DFT results

DFT-r2SCAN gives chlorine substituting for aluminum at the Σ7 (321)[-111] symmetric tilt grain boundary in CsCl-type RuAl (substituting for Al 2.3 Å from the boundary plane, one solute atom per 1.00 nm²) (remark: not checked against measurements) a segregation energy E_seg (zero: solute substituting in bulk RuAl, negative: bound) of -0.75 eV.